When MnZnSn4 (space group I4/mcm) is calculated with r²SCAN, the elastic tensor component C$_{11}$ is 84.7 GPa, the elastic tensor component C$_{12}$ is 27.4 GPa, the elastic tensor component C$_{13}$ is 42.3 GPa, the elastic tensor component C$_{33}$ is 96.6 GPa, the elastic tensor component C$_{44}$ is 9.0 GPa and the elastic tensor component C$_{66}$ is 31.6 GPa.
When Ti$_{3}$Mn$_{8}$Al (space group P3m1, no. 156) is calculated with r²SCAN, the elastic tensor component C$_{11}$ is 183 GPa, the elastic tensor component C$_{12}$ is 10.8 GPa, the elastic tensor component C$_{13}$ is 19.0 GPa, the elastic tensor component C$_{33}$ is 215 GPa, the elastic tensor component C$_{44}$ is 74.7 GPa and the elastic tensor component C$_{14}$ is 1.4 GPa.
When AgPtInO$_{4}$ (space group Imma, no. 74) is calculated with r²SCAN, the elastic tensor component C$_{44}$ is 42.3 GPa, the elastic tensor component C$_{55}$ is 44.5 GPa and the elastic tensor component C$_{66}$ is 23.4 GPa.
When brannerite-type zinc metavanadate is calculated with r²SCAN, the elastic tensor component C$_{44}$ is 49.4 GPa, the elastic tensor component C$_{55}$ is 45.5 GPa, the elastic tensor component C$_{66}$ is 52.4 GPa, the elastic tensor component C$_{15}$ is -20.3 GPa, the elastic tensor component C$_{25}$ is -53.0 GPa and the elastic tensor component C$_{35}$ is -49.9 GPa.
When ScPd2Cu (space group P4/mmm) is calculated with r²SCAN, the elastic tensor component C$_{11}$ is 211 GPa, the elastic tensor component C$_{12}$ is 122 GPa, the elastic tensor component C$_{13}$ is 120 GPa, the elastic tensor component C$_{33}$ is 213 GPa, the elastic tensor component C$_{44}$ is 55.5 GPa and the elastic tensor component C$_{66}$ is 91.4 GPa.
When CaMn$_{2}$O$_{2}$(PO$_{4}$)$_{2}$ (space group Fddd, no. 70) is calculated with r2SCAN+U, the elastic tensor component C$_{44}$ is 84.5 GPa, the elastic tensor component C$_{55}$ is 78.5 GPa and the elastic tensor component C$_{66}$ is 127 GPa.
We ran r2SCAN+U on Na$_{3}$Cr(PO$_{4}$)$_{2}$ (space group C2/m, no. 12) and found that its elastic tensor component C$_{44}$ is 37.4 GPa, its elastic tensor component C$_{55}$ is 53.2 GPa, its elastic tensor component C$_{66}$ is 58.5 GPa, its elastic tensor component C$_{15}$ is 1.1 GPa, its elastic tensor component C$_{25}$ is 17.6 GPa and its elastic tensor component C$_{35}$ is 6.3 GPa.
When Nb$_{3}$VS$_{6}$ (space group P6$_{3}$22, no. 182) is calculated with r²SCAN, the elastic tensor component C$_{11}$ is 217 GPa, the elastic tensor component C$_{12}$ is 56.6 GPa, the elastic tensor component C$_{13}$ is 45.2 GPa, the elastic tensor component C$_{33}$ is 165 GPa and the elastic tensor component C$_{44}$ is 73.4 GPa.
When Zn(AsF$_{6}$)F (space group Imma, no. 74) is calculated with r²SCAN, the elastic tensor component C$_{44}$ is 17.8 GPa, the elastic tensor component C$_{55}$ is 13.3 GPa and the elastic tensor component C$_{66}$ is 20.3 GPa.
We ran r2SCAN+U on Co$_{3}$Mn$_{3}$V$_{2}$O$_{16}$ (space group P1, no. 1) and found that its elastic tensor component C$_{44}$ is 67.2 GPa, its elastic tensor component C$_{55}$ is 68.0 GPa, its elastic tensor component C$_{66}$ is 97.3 GPa, its elastic tensor component C$_{14}$ is 4.1 GPa, its elastic tensor component C$_{15}$ is 1.4 GPa and its elastic tensor component C$_{16}$ is -1.8 GPa.
We ran r2SCAN+U on Ca3CoIrO6 (space group C2/c) and found that its elastic tensor component C$_{46}$ is 6.4 GPa.
We ran r2SCAN+rVV10 on Rb$_{2}$NaGaSb$_{2}$ (space group Ibam, no. 72) and found that its elastic tensor component C$_{11}$ is 35.9 GPa, its elastic tensor component C$_{12}$ is 14.1 GPa, its elastic tensor component C$_{13}$ is 7.6 GPa, its elastic tensor component C$_{22}$ is 33.3 GPa, its elastic tensor component C$_{23}$ is 12.6 GPa and its elastic tensor component C$_{33}$ is 46.2 GPa.
We ran r²SCAN on WCo$_{7}$ (space group Fm$\bar{3}$m, no. 225) and found that its elastic tensor component C$_{11}$ is 285 GPa, its elastic tensor component C$_{12}$ is 213 GPa and its elastic tensor component C$_{44}$ is 158 GPa.
We ran r2SCAN+U on Sr$_{2}$NiFeO$_{6}$ (space group Fm$\bar{3}$m, no. 225) and found that its elastic tensor component C$_{11}$ is 260 GPa, its elastic tensor component C$_{12}$ is 89.4 GPa and its elastic tensor component C$_{44}$ is 93.7 GPa.
We ran r²SCAN on RhPtGe (space group F$\bar{4}$3m, no. 216) and found that its elastic tensor component C$_{11}$ is 342 GPa, its elastic tensor component C$_{12}$ is 138 GPa and its elastic tensor component C$_{44}$ is 52.3 GPa.
We ran r²SCAN on HfPtSn (space group F-43m) and found that its elastic tensor component C$_{11}$ is 235 GPa, its elastic tensor component C$_{12}$ is 113 GPa and its elastic tensor component C$_{44}$ is 82.9 GPa.
We ran r²SCAN on triclinic K$_{2}$Mo$_{4}$O$_{13}$ and found that its elastic tensor component C$_{44}$ is 17.0 GPa, its elastic tensor component C$_{55}$ is 12.4 GPa, its elastic tensor component C$_{66}$ is 15.3 GPa, its elastic tensor component C$_{14}$ is 2.5 GPa, its elastic tensor component C$_{15}$ is 1.9 GPa and its elastic tensor component C$_{16}$ is -3.5 GPa.
We ran r²SCAN on Cu$_{2}$CrSiS$_{4}$ (space group I$\bar{4}$2m, no. 121) and found that its elastic tensor component C$_{11}$ is 122 GPa, its elastic tensor component C$_{12}$ is 76.4 GPa, its elastic tensor component C$_{13}$ is 64.7 GPa, its elastic tensor component C$_{33}$ is 99.5 GPa, its elastic tensor component C$_{44}$ is 36.3 GPa and its elastic tensor component C$_{66}$ is 43.0 GPa.
We ran r²SCAN on Nb3Ru3Ir2 (space group Pmmm) and found that its elastic tensor component C$_{44}$ is 166 GPa, its elastic tensor component C$_{55}$ is 70.1 GPa and its elastic tensor component C$_{66}$ is 147 GPa.
We ran r²SCAN on AgAu$_{6}$Sn (space group P$\bar{6}$m2, no. 187) and found that its elastic tensor component C$_{11}$ is 166 GPa, its elastic tensor component C$_{12}$ is 124 GPa, its elastic tensor component C$_{13}$ is 109 GPa, its elastic tensor component C$_{33}$ is 145 GPa and its elastic tensor component C$_{44}$ is 14.4 GPa.
We ran r²SCAN on MoPt$_{2}$Cu (space group P4/mmm, no. 123) and found that its elastic tensor component C$_{11}$ is 440 GPa, its elastic tensor component C$_{12}$ is 118 GPa, its elastic tensor component C$_{13}$ is 192 GPa, its elastic tensor component C$_{33}$ is 326 GPa, its elastic tensor component C$_{44}$ is 136 GPa and its elastic tensor component C$_{66}$ is 92.7 GPa.
When Al$_{2}$C (space group P$\bar{3}$m1, no. 164) is calculated with r²SCAN, the elastic tensor component C$_{11}$ is 365 GPa, the elastic tensor component C$_{12}$ is 58.9 GPa, the elastic tensor component C$_{13}$ is 40.7 GPa, the elastic tensor component C$_{33}$ is 234 GPa, the elastic tensor component C$_{44}$ is 67.1 GPa and the elastic tensor component C$_{14}$ is 27.3 GPa.
When rubidium germanium iodide (space group P2$_{1}$2$_{1}$2$_{1}$, no. 19) is calculated with r2SCAN+rVV10, the elastic tensor component C$_{11}$ is 13.9 GPa, the elastic tensor component C$_{12}$ is 10.0 GPa, the elastic tensor component C$_{13}$ is 7.1 GPa, the elastic tensor component C$_{22}$ is 20.6 GPa, the elastic tensor component C$_{23}$ is 13.5 GPa and the elastic tensor component C$_{33}$ is 30.2 GPa.
We ran r²SCAN on MAB phase manganese aluminum boride and found that its elastic tensor component C$_{11}$ is 381 GPa, its elastic tensor component C$_{12}$ is 97.1 GPa, its elastic tensor component C$_{13}$ is 40.8 GPa, its elastic tensor component C$_{22}$ is 315 GPa, its elastic tensor component C$_{23}$ is 63.2 GPa and its elastic tensor component C$_{33}$ is 197 GPa.
When V$_{5}$GaC$_{2}$ (space group Immm, no. 71) is calculated with r²SCAN, the elastic tensor component C$_{44}$ is 100 GPa, the elastic tensor component C$_{55}$ is 141 GPa and the elastic tensor component C$_{66}$ is 76.6 GPa.
We ran r²SCAN on Sc9Ga3O2 (space group P-3m1) and found that its elastic tensor component C$_{11}$ is 178 GPa, its elastic tensor component C$_{12}$ is 56.9 GPa, its elastic tensor component C$_{13}$ is 47.5 GPa, its elastic tensor component C$_{33}$ is 188 GPa, its elastic tensor component C$_{44}$ is 53.8 GPa and its elastic tensor component C$_{14}$ is -10.3 GPa.
When CuZn$_{7}$ (space group P$\bar{6}$m2, no. 187) is calculated with r²SCAN, the elastic tensor component C$_{11}$ is 165 GPa, the elastic tensor component C$_{12}$ is 64.7 GPa, the elastic tensor component C$_{13}$ is 74.4 GPa, the elastic tensor component C$_{33}$ is 203 GPa and the elastic tensor component C$_{44}$ is 75.0 GPa.
When SrAuGa2Ge (space group Imm2) is calculated with r²SCAN, the elastic tensor component C$_{44}$ is 14.3 GPa, the elastic tensor component C$_{55}$ is 28.9 GPa and the elastic tensor component C$_{66}$ is 30.0 GPa.
When Li12Mo5O17 (space group P-1) is calculated with r2SCAN+U, the elastic tensor component C$_{11}$ is 199 GPa, the elastic tensor component C$_{12}$ is 73.0 GPa, the elastic tensor component C$_{13}$ is 60.4 GPa, the elastic tensor component C$_{22}$ is 135 GPa, the elastic tensor component C$_{23}$ is 60.7 GPa and the elastic tensor component C$_{33}$ is 231 GPa.
We ran r²SCAN on lanthanum dioxycarbonate (space group C2/c, no. 15) and found that its elastic tensor component C$_{44}$ is 57.6 GPa, its elastic tensor component C$_{55}$ is 57.4 GPa, its elastic tensor component C$_{66}$ is 37.8 GPa, its elastic tensor component C$_{15}$ is 0.7 GPa, its elastic tensor component C$_{25}$ is 0.0 GPa and its elastic tensor component C$_{35}$ is 0.4 GPa.
When Y4Pd3Cu (space group Pmm2) is calculated with r²SCAN, the elastic tensor component C$_{44}$ is 36.5 GPa, the elastic tensor component C$_{55}$ is 24.2 GPa and the elastic tensor component C$_{66}$ is 31.6 GPa.
When Sc$_{2}$Hf$_{3}$Fe$_{2}$ (space group C2/m, no. 12) is calculated with r²SCAN, the elastic tensor component C$_{46}$ is 1.3 GPa.